compound & symmetry & system & theory & result \\
\hline
SrVF6 & Fm-3m & - & r²SCAN & density of states within about 0.2 eV of the Fermi level 1.000 states/eV per atom; spin polarisation near the Fermi level 100 %; largest spin moment on one atom 1.000 μB \\
Mg4Pt2Ag & R-3m & - & PET-OMat-S (machine-learned potential) & elastic constant C44 32.60 GPa; Poisson's ratio (Hill average) 0.322; longitudinal speed of sound in a polycrystal 4.015 km/s; transverse speed of sound in a polycrystal 2.058 km/s; elastic Debye temperature 259.4 K \\
Sn4AtI7 & Cm & - & r²SCAN+rVV10 & mean distance from the Sn site to its 6 nearest neighbours 3.193 Å \\
V11Co & Immm & +2.4% strain applied along the [001] axis & HSE & volume 12.7 Å³ per atom \\
ZrNb2Si2C5 & P3m1 & - & GGA-PBEsol & volume 12.9 Å³ per atom \\
Hf2GaN & P63/mmc & - & PET-OMat-S (machine-learned potential) & bulk modulus 155 GPa \\
K3WO4F & P-43m & - & GGA-PBEsol & calculated band gap 4.59 eV \\
B2NP & - & freestanding sheet & HSE & electron affinity 3.34 eV \\
NaCuCdS2 & P3m1 & pressure: 1.5 GPa & HSE & calculated smallest direct gap 1.314 eV \\
W2Ru7Ni & P3m1 & - & BLYP & calculated band gap 0.00 eV \\
MoSe2 & C2/m & - & rVV10 & volume 21.6 Å³ per atom \\
MgTe2O5 & C2/c & - & MS1 & mean electron mass 0.59 electron masses \\
NbAg2 & P6/mmm & - & GGA-PBEsol & density of states within about 0.2 eV of the Fermi level 0.315 states/eV per atom; mean Fermi velocity 5.054 10⁵ m/s \\
Co6CuAu & P2/m & - & PET-OMat-S (machine-learned potential) & energy of formation 0.17 eV per atom \\
Cd3N2 & P-3m1 & - & r²SCAN & reflectance at 589 nm 32.50 %; refractive index at 589 nm 3.361; extinction coefficient at 589 nm 0.948; refractive index at 193 nm 1.932; extinction coefficient at 193 nm 1.311 \\
C2H6Zn & P21/c & pressure: 2 GPa & DD-r²SCANH & calculated smallest direct gap 7.151 eV \\